Computed values

Compound	Space group	Method	Remark	Result
rhombohedral MnPd₃O₈	R3̄m	r²SCAN and HSE06	-	ion-clamped dielectric constant 6.99; phonon contribution to the static permittivity 4.90; refractive index 2.64; refractive index anisotropy (Δn) 0.208; R (below E_g) 0.203; α_e 23.8 Å³ per formula unit
monoclinic Tl₃Cu₃Ta₂S₈	C2	HSE06	-	ion-clamped dielectric constant 5.97; refractive index 2.44; refractive index anisotropy (Δn) 0.121; R (below E_g) 0.176; α_e 56.8 Å³ per formula unit
orthorhombic Y₃O₄Br	Cmcm	r2SCAN	-	ion-clamped dielectric constant 3.78; phonon contribution to the static permittivity 9.19; refractive index 1.94; refractive index anisotropy (Δn) 0.021; R (below E_g) 0.103; α_e 15.9 Å³ per formula unit
tetragonal Hf₃ZrO₈	I4̄2m	r2SCAN	-	ion-clamped dielectric constant 4.81; phonon contribution to the static permittivity 87.1; refractive index 2.19; refractive index anisotropy (Δn) 0.115; R (below E_g) 0.140; α_e 17.9 Å³ per formula unit
orthorhombic ZnAlON	Pmc2₁	HSE06	-	ion-clamped dielectric constant 3.97; refractive index 1.99; refractive index anisotropy (Δn) 0.063; R (below E_g) 0.110; α_e 5.23 Å³ per formula unit
triclinic Na₂Ir(OH)₆	P1̄	r²SCAN+rVV10 and HSE06	has imaginary modes	ion-clamped dielectric constant 2.92; refractive index 1.71; refractive index anisotropy (Δn) 0.104; R (below E_g) 0.069; α_e 12.4 Å³ per formula unit; maximum polar-mode LO frequency ω_LO 3745 cm-1
In2GaF5	P4/mmm	HSE06	-	ion-clamped dielectric constant 2.94; refractive index 1.72; refractive index anisotropy (Δn) 0.077; R (below E_g) 0.069; α_e 13.9 Å³ per formula unit
monoclinic MgZn₂O₃	Cc	HSE06	-	ion-clamped dielectric constant 3.39; refractive index 1.84; refractive index anisotropy (Δn) 0.007; R (below E_g) 0.088; α_e 7.50 Å³ per formula unit